Computed values

PET-OMat-S (machine-learned potential) predicts that Mg₂MnN₃ (space group P-1, No. 2) has a G_H of 46.41 GPa, an E_Hill of 116.6 GPa, an isotropic Poisson ratio (VRH) of 0.257, a v_L (polycrystal) of 6.513 km s⁻¹, a polycrystalline shear wave velocity of 3.727 km s⁻¹ and a θ_D^el of 537.6 K.

DFT (r2SCAN) gives Mn₃GaVSe₈ (space group R3m, No. 160) (remark: doubtful) a density of electronic states g(E) within roughly 0.4 eV on either side of the Fermi level of 0.276 states/eV per atom, a spin polarization ratio near the Fermi energy of 46.51 % and a largest atomic spin magnetic moment of 2.992 Bohr magnetons.

DFT (PBEsol) gives Sn₃Si₆C (space group Imm2, No. 44) a mean atomic volume of 21.5 A^3/atom.

DFT (LDA) predicts that Ti3Mo5 (space group P4/mmm) (-2.4% biaxial strain in the (110) plane) has a density of electronic states g(E) within roughly 0.2 eV on either side of the Fermi level of 1.039 states/eV per atom.

DFT (PBEsol) gives InAl₃PBi₃ (space group Pmm2, No. 25) (on the lattice of InGa3PBi3) a density of electronic states g(E) within roughly 0.2 eV on either side of the Fermi level of 0.075 states/eV per atom.

PBEsol+DMFT predicts that MnCo₂Pb (space group Fm-3m, No. 225) (on the lattice of MnCo2Sn) has a largest lasting magnetic moment of any d shell in the paramagnetic regime of 3.558 Bohr magnetons and a max. d-shell μ_inst of 3.704 Bohr magnetons.

HSEsol gives Ti₄InSnC₂ (space group P-6m2, No. 187) (remark: without LO-TO splitting) a highest-frequency Γ mode without LO–TO splitting of 656 cm⁻¹.

PBEsol+DMFT predicts that MoSiO₂ (space group P3m1, No. 156) (at 1 GPa) has a largest lasting magnetic moment of any d shell in the paramagnetic regime of 0.106 Bohr magnetons, a max. d-shell μ_inst of 1.623 Bohr magnetons and a quasiparticle mass enhancement of 1.103.

hybrid DFT (HSE06) gives LaYCu₂O₄ (space group P-3m1, No. 164) a C33 of 243.2 GPa, a C44 of 13.48 GPa, an isotropic Poisson ratio (VRH) of 0.374, a v_L (polycrystal) of 5.528 km s⁻¹, a polycrystalline shear wave velocity of 2.481 km s⁻¹ and a θ_D^el of 325.8 K.

GLLB-SC predicts that LiZnCdGaSe₄ (space group I-4, No. 82) has a directional harmonic mean hole mass ⟨1/m_h*⟩⁻¹ of 0.399 m0.

DFT (r2SCAN) gives Lu2VNiO6 (space group R-3) (on the lattice of La2VNiO6) a net spin moment of 0.30 μB/atom.

PBEsol+SOC gives Ti₂Ir (space group I4/mcm, No. 140) a calculated band gap of 0.00 eV.

SevenNet-l3i5 (machine-learned potential) predicts that FePtPd₂ (space group P3m1, No. 156) has a lowest optical phonon frequency at Γ (imaginary shown as negative) of 55.51 cm⁻¹.

PET-OMAD-S (machine-learned potential) predicts that InTaO4 (space group Cmcm) (-2.4% biaxial strain in the (001) plane, other dimensions held) has a strain energy E_s of 10.36 meV/atom and an avg. in-plane stress (+ = tension) of -4.760 GPa.

ωB97X gives Ba2PbZr3O9 (space group C2) a calculated smallest valence-to-conduction band gap at the same k-point of 10.29 eV.

PET-OMat-S (machine-learned potential) predicts that Pd5Bi (space group Cmme) (+1.5% uniaxial strain along [100]) has a mean atomic volume of 16.9 A^3/atom.